Simulation summary

HSE06 run on interstitial O2 molecule in 5:1:6 amorphous In-Ga-Zn oxide (ratio In:Ga:Zn), at a site beside a void where it rests at charge 0 as a triplet O2 molecule, with O bonded to no metal, and O bonded to no metal, Fermi level at the conduction band minimum, against O2 gas (remark: a learned potential made the glass; not checked against measurements, and a related check on crystals missed; without dispersion; one site in one model) finished: formation energy (charge 0) = 1.36 eV, formation energy (charge -1) = 0.58 eV